With r2SCAN-D4//ωB97X-D3(BJ), we obtain for the gas-phase dissociation RhCp(C2Me2) → Rh(C2Me2) + Cp (C2Me2: 2-butyne) (remark: not checked against measurements) a bond dissociation energy at 0 K of 3.82 eV.

Calculations on the gas-phase protolysis Rh(CH2CHCH2)(CO)2 + CH3OH → Rh(CH3O)(CO)2 + CH3CHCH2 with ωB97X-D3(BJ) yield an entropy of reaction at 298 K and 1 bar of 36.8 J/(mol K) and a ZPE correction to ΔH_rxn of -2.5 kJ mol⁻¹.

With DFT-HSE06, we obtain for wurtzite Al₀.₆₇Sc₀.₃₃N with 4.17% Zn on the cation sublattice and 4.17% O on the anion sublattice (relaxed lattice parameters and positions (zero stress), one Al₃₀Sc₁₆Zn₂N₄₆O₂ SQS, no configurational averaging) (remark: not checked against measurements) a unit-cell dimension a of 3.277 angstrom and a unit-cell dimension along the c axis of 4.961 angstrom.

Calculations on the step edge parallel to [11̄1] between (110) terraces of molybdenum (Im3̄m) (no reconstruction, monolayer-high) with DFT-PBEsol (remark: the same calculation in r2SCAN+rVV10 missed its lab check) yield a line energy of an isolated step (extrapolated from terraces 6.4 to 14.0 Å wide) of 167.4 meV/Å.

With r2SCAN ΔSCF on r2SCAN+rVV10 geometries, we obtain for a surface Cu atom (bonded to 9 Cu, and to Cl of the adsorbate; level with the adsorbate-free surface's top heavy atom; one of 3 alike) beside adsorbed atomic Cl on bare Cu(111) (coverage 1.14 per nm²) a binding energy of the Cu 2p3/2 photoemission line (zero at the Fermi level, calibrated using one measured line) of 932.57 eV, a Cu 2p3/2 core-level shift with respect to the substrate line of -0.23 eV, an initial-state contribution to the Cu 2p3/2 core-level shift relative to the substrate peak of -0.33 eV and a screening component of the substrate-referenced copper 2p3/2 binding-energy shift of 0.10 eV.

With DFT-r2SCAN, we obtain for wurtzite Al₀.₆₇Sc₀.₃₃N with 4.17% Ti on the cation sublattice and 4.17% C on the anion sublattice (relaxed lattice parameters and positions (zero stress), one Al₃₀Sc₁₆Ti₂C₂N₄₆ SQS, no configurational averaging) (remark: the same calculation in r2SCAN+rVV10 missed its lab check) an electromechanical coupling factor kt² of 21.0 %.

With transition-state theory on ωB97M(2)//PBE0-D3(BJ), we obtain for the gas-phase reaction Rh(EtCp)(cod) + NH3 → Rh(NH2)(cod) + EtCpH (cod: 1,5-cyclooctadiene) (remark: not checked against measurements; the saddle lies below the separated products; the barrier from the reactants' complex may be much higher) a lg(k′/s⁻¹) at 200 °C and 100 Pa coreactant partial pressure, pseudo-first-order of -17.1, a lg(k′/s⁻¹) at 300 °C and 100 Pa coreactant partial pressure, pseudo-first-order of -12.8 and a lg(k′/s⁻¹) at 400 °C and 100 Pa coreactant partial pressure, pseudo-first-order of -10.6.

Calculations on the H-transfer step from adsorbed CHCHCHCHCO to the Rh(111) surface, CHCHCHCHCO* → CCHCHCHCO* + H* with harmonic transition-state theory on rev-vdW-DF2 (remark: this method missed its lab check on barriers) yield a log10 of the forward rate constant in s⁻¹ at 200 °C of 8.4, a log10 of the forward rate constant in s⁻¹ at 300 °C of 9.3, a log10 of the forward rate constant in s⁻¹ at 400 °C of 9.9 and a log10 of the reverse rate constant in s⁻¹ at 300 °C, per site at unit coverages of 8.4.

With r2SCAN-D4//ωB97X-D3(BJ), we obtain for the gas-phase abstraction Zn(C2H5)2 + OH → Zn(C2H4)(C2H5) + H2O (remark: the same calculation in ωB97M-V missed its lab check on activation energies; the saddle lies below the separated products) an activation enthalpy ΔH‡ at 298 K for the doublet pathway from isolated reactants of -117.9 kJ mol⁻¹.

Calculations on an O atom (of a hydroxyl; neighbours In at 2.08 Å (which has 6 O), In at 2.20 Å (5 O); H at 0.971 Å; 0.97 Å from the defect) at interstitial H (charge +1; as a hydroxyl; nearest metals Ga at 2.4 Å, Zn at 2.5 Å, In at 2.5 Å, Zn at 2.7 Å and In at 2.7 Å) in a-In–Ga–Zn–O with cation ratio In:Ga:Zn = 4:2:3 with LAK on r2SCAN geometries (remark: such values missed their lab check; a learned potential made the glass; the sign means little, as η is near 1) yield a C_Q(¹⁷O) of -6.62 MHz and an EFG asymmetry parameter η of 0.97.

With ωB97M-V//ωB97X-D3(BJ), we obtain for gaseous RuFCl (name: chlorofluororuthenium) (remark: not checked against measurements) a vertical IP of 10.58 eV, an adiabatic IP of 10.10 eV, an electron affinity (vertical) of 2.26 eV, an EA (adiabatic) of 2.36 eV and a vertical electron detachment energy of the anion of 2.44 eV.

With scalar-relativistic LDA, we obtain for an isolated pair of neutral Se and Hf atoms (lowest electronic state found, head-on collision, by centre-of-mass energy) (remark: not checked against measurements) a distance of closest approach r_0 at E = 300 eV of 0.900 angstrom, a distance of closest approach r_0 at E = 1000 eV of 0.669 angstrom and a distance of closest approach r_0 at E = 3000 eV of 0.4938 angstrom.

Calculations on P on N's site next to interstitial F in wurtzite GaN (P63mc) (charge +3, atom: P with 2 N at 1.71 to 1.79 Å and 3 Ga at 2.15 to 2.59 Å, part of the defect) with DFT-r2SCAN yield a QTAIM atomic charge of P in the ground state of 1.01 e.

With DFT-r2SCAN, we obtain for Al interstitial migration in dimolybdenum nitride (I4₁/amd) a net Bader charge of the Al atom in the transition state of 1.87 e, a μ(Al) at the transition state of 0.0 Bohr magnetons, a transition-state relaxation volume of 17.4 Å^3, a nearest aluminum-nitrogen distance at the transition state of 2.00 angstrom and a nearest aluminum-molybdenum distance at the transition state of 2.24 angstrom.

Calculations on the reaction O-H* + Ru(dmpd)2 → O-Ru(dmpd)* + Hdmpd (Ru(dmpd)2 = bis(2,4-dimethylpentadienyl)ruthenium) at a full inhibitor layer of bis(dimethylamino)dimethylsilane (bound by SiMe2(NMe2)2 + H* → SiC4H12N* + C2H7N; 2.1 per nm²) on amorphous SiO2 with 4.1 OH per nm² (1.45 nm² cell) with r2SCAN+rVV10 (remark: not checked against measurements; one patch of a glass that a learned potential made; the slab has a lower form) yield an adsorbed-product state energy with respect to the isolated reactants of 0.58 eV.

With rev-vdW-DF2//r2SCAN+rVV10, we obtain for the reaction [C3H7O]* + Mo(CO)6 → [C3H7O]Mo(CO)5* + CO at a full inhibitor layer of isopropanol (bound by iPrOH → C3H7O* + ½ H2; 4.0 per nm²), less one molecule per cell, on clean tungsten (110) surface (1.48 nm² supercell) (remark: not checked against measurements; the top may be a constrained point on the way into the layer) an apparent activation energy relative to the separated reactants of 0.53 eV.

With LAK on r2SCAN+rVV10 geometries, we obtain for Re-substituted 2H-MoSe₂ (P63/mmc, 12.5% of the Mo sublattice, 2.0×10²¹ dopants/cm³) (layered bulk, periodic dopants (q = 0), undoped r2SCAN+rVV10 cell, w/o SOC) (remark: not checked against measurements) a Fermi level relative to the conduction band minimum in the rigid-band model of the undoped host with the same number of electrons of 0.223 eV and a DOS(E_F) of the pristine host under equivalent rigid-band electron doping of 2e+22 per eV per cm³.

With HSE06 on r2SCAN geometries, we obtain for a Ga atom (neighbours O at 1.84, 1.90, 1.96, 2.00 and 2.07 Å; nearest metal Zn at 2.94 Å; 2.48 Å from the defect) at interstitial H (charge +1; as a hydroxyl; nearest metals Ga at 2.5 Å, Zn at 2.6 Å, Zn at 2.7 Å, In at 2.7 Å and Zn at 3.1 Å) in InGaZnO₄ in the amorphous phase (remark: such values missed their lab check; a learned potential made the glass) a ⁷¹Ga NMR quadrupolar coupling parameter C_Q of -12.7 MHz and an EFG asymmetry parameter η of 0.61.

With ωB97M-V//ωB97X-D3(BJ), we obtain for the gas-phase dissociation SnCl2(OtBu)⁻ → SnCl(OtBu)⁻ + Cl (remark: not checked against measurements) a dissociation energy at 0 K of 4.51 eV.

With DFT-HSE06, we obtain for O interstitial in an Ru(0001)/amorphous Al₂O₃/Ru(0001) stack (interface 1, 3.5 Å on the electrode side, density per area 10.5×10¹³ cm⁻²) (remark: one site in one model; run without spin; not checked against measurements) a formation energy at the metal gate Fermi level, chemical potential from O₂ molecules of 1.09 eV.

With ωB97X-D3(BJ), we obtain for gaseous SiMe2(SMe) (name: (methanethiolato)dimethylsilicon) a Hirshfeld charge on Si of 0.23 e, a Hirshfeld charge on each CH3 ligand of -0.07 e, a Hirshfeld charge on the methanethiolato ligand of -0.09 e, a Hirshfeld spin density on Si of 0.69, a Hirshfeld fragment spin population per methyl ligand of 0.07 and a Hirshfeld spin population on the methanethiolato ligand of 0.14.

Calculations on an isolated neutral Li–Xe atom pair (lowest of the calculated electronic states) with scalar-relativistic r2SCAN yield a highest occupied orbital eigenvalue ε_H at 0.35 Å of -2.37 eV, a highest occupied orbital eigenvalue ε_H at 0.4 Å of -2.41 eV, a highest occupied orbital eigenvalue ε_H at 0.45 Å of -2.38 eV, a highest occupied orbital eigenvalue ε_H at 0.5 Å of -2.27 eV, a highest occupied orbital eigenvalue ε_H at 0.6 Å of -2.23 eV and a highest occupied orbital eigenvalue ε_H at 0.7 Å of -2.21 eV.

With B2GP-PLYP-D3(BJ)//ωB97X-D3(BJ), we obtain for gaseous Ru(MeCp) (name: (methylcyclopentadienyl)ruthenium) an electronic energy difference E(quartet) − E(doublet) of 0.53 eV.

Calculations on HfCo₂Si₂ (I4/mmm) with r2SCAN+SOC (remark: not checked against measurements) yield a ħ²ω_p² (Drude, E ∥ a) of 13.9 eV² and a (ħω_p,c)² of 31.9 eV².

Calculations on the reaction C3H9OSi* + H2O → C3H10OSi + OH* at a full inhibitor layer of methoxytrimethylsilane (bound by SiMe3(OMe) + H* → SiC3H9* + CH4O; 2.5 per nm²) on amorphous HfO2 with 6.7 OH per nm² (1.19 nm² cell) with r2SCAN+rVV10 (remark: one patch of a glass that a learned potential made) yield a Bader charge on the reacting Hf atom in the transition state of 2.76 e and a Bader charge on the reacting H atom in the transition state of 0.64 e.

Calculations on an As-on-N substitution in InAl₇N₈ (Cm) (ordered alloy structure, 2a position with 4 bonds to Al averaging 1.94 Å in the host, μ − μ(element) = -0.78 eV for As and -0.2 eV for N) with r2SCAN with HSE06 band edges (remark: an unsure finite-size correction; not checked against measurements) yield a formation energy (charge +6, Fermi level at VBM) of 2.66 eV, a formation energy (charge +5, Fermi level at VBM) of 3.04 eV, a formation energy (charge +4, Fermi level at VBM) of 3.36 eV and a formation energy (charge +3, Fermi level at VBM) of 2.78 eV.

Calculations on bond scission in CH₃Br* yielding CH₃* + Br* on hexagonal MoSi₂(101̄1) terminated by Si atoms with rev-vdW-DF2 yield a C-Br bond length in the transition state (breaking bond) of 2.37 angstrom, an imaginary frequency of the transition state (magnitude, rigid slab) of 402 cm^-1, a net adsorbate charge at the transition state from Bader analysis of -0.19 e and a ZPE difference between transition state and initial state of -0.05 eV.

With r2SCAN+rVV10//rev-vdW-DF2, we obtain for Co(CH3C(O)CHC(CH2)O)(acac) adsorbed on Co(0001) (acac: acetylacetonate) (remark: the same calculation in rev-vdW-DF2 missed its lab check; its magnetic state may differ from rev-vdW-DF2's) a formation energy referenced to solid Co and gas-phase CH₄, H₂O and H₂ of 10.02 eV.

With PBEsol ΔSCF on r2SCAN+rVV10 geometries, we obtain for a C atom (bonded to 3 H and N; one of 4 alike) of intact adsorbed SiMe2(NMe2)2 on bare RuAl(110) surface (areal coverage of 1.00 per square nanometer) (remark: its lab check passed, but had no case like this; the hole is probably overscreened in this small cell) a binding energy of the C 1s photoemission line (zero at the Fermi level, calibrated using one measured line) of 285.82 eV.

With HSE06 on r2SCAN geometries, we obtain for an In atom (neighbours O at 2.06, 2.07, 2.14, 2.16 and 2.34 Å; nearest metal In at 3.34 Å; 3.65 Å from the defect) at an O vacancy holding one H (charge 0; as H on metal; the missing O was bonded to 2 Ga and 1 Zn; nearest metals Ga at 1.7 Å, Zn at 1.9 Å, Ga at 1.9 Å, Ga at 2.9 Å and Zn at 3.5 Å) in a-In–Ga–Zn–O with cation ratio In:Ga:Zn = 1:3:2 (remark: not checked against measurements; a learned potential made the glass; this method's Ga and In couplings were 30 to 70% too small in two measured radicals; the isotropic part lacks core polarization; this form is never the stable one in HSE06) an isotropic part of the ¹¹⁵In hyperfine tensor of 38.2 MHz, a smallest-magnitude principal value of the ¹¹⁵In hyperfine tensor of 36.9 MHz, a second-strongest principal hyperfine coupling to the indium-115 nucleus of 37.2 MHz and a principal value of A(¹¹⁵In) with the largest magnitude of 40.4 MHz.

With HSE06 (relaxed in HSE06) + transition-state theory with r2SCAN prefactors, we obtain for an interstitially incorporated H₂ molecule in amorphous indium-zinc oxide (In:Zn molar ratio of 1:3) (mean across sites adjacent to voids) (remark: a learned potential made the glass; not checked against measurements) a log10 of the lowest-barrier hop's rate per second, charge 0, H₂ moving to another site, at 100 °C of 0.6, a log10 of the lowest-barrier hop's rate per second, charge 0, H₂ moving to another site, at 250 °C of 4.1 and a log10 of the lowest-barrier hop's rate per second, charge 0, H₂ moving to another site, at 400 °C of 6.0.

With r2SCAN+rVV10, we obtain for the reaction Si-N + NH3 → Si-NH2 + H-N of one molecule with one Si-N bond in a-SiBCN (8 at.% H, Si₂₈B₂₄N₅₄C₈H₁₀ supercell) (after reaction at a single typical 1.75 Å bond, target Si originally 4-fold coordinated by N, leaving N 3-fold by Si at 99° and 125° to the bond) (remark: the glass is a bond-switching model; the attacked bond doesn't fully break; the search may have missed a lower form) a leaving-group distance d(Si–N_lg) at the attacked Si of 1.85 angstrom, an interatomic distance from the attacked Si center to the N of the reacting molecule of 1.83 angstrom, a r(N_mol···H_transferred) of 2.64 angstrom and an internuclear distance r from the migrating H to the leaving-group N of 1.03 angstrom.